pristine Ru(0001) compared to a-Ta2O5 with a surface OH density of 4.7 per nm², initial uptake of (2,4-dimethylpentadienyl)(ethylcyclopentadienyl)ruthenium with no inhibitor, under 10 Pa of precursor / transition-state theory on r2SCAN+rVV10 (no better than guessing on published processes) (remark: this method missed its lab check on sticking probabilities; first steps on ideal surfaces, not a film's selectivity; one patch of a glass that a learned potential made; the limits are for a further step that takes 1 s or no time; the slab has a lower form; this approach missed its lab check on selectivity; uptake on Ru(0001) may be too high; uptake on Ta2O5 may be too low) / upper limit of the log10 uptake-rate ratio Ru(0001)/Ta2O5 at 150 °C: 8.3